Calculated properties

| Compound | Space group | Functional | Volume per atom [Å^3/atom] |
|---|---|---|---|
| CaCdMg10 | P6/mmm | LDA | 24.0 |